Simulation summary

Cu$_2$HgSiS$_3$Se (Cm); PBEsol; transverse sound velocity v$_t$ of the polycrystalline aggregate: 2.258 km s⁻¹; elastic Debye temperature θ$_D$: 280.2 K
Ir$_{12}$Ni$_3$Ru (Immm); PET-OMat-S (machine-learned potential); transverse sound velocity v$_t$ of the polycrystalline aggregate: 2.915 km s⁻¹; elastic Debye temperature θ$_D$: 402.2 K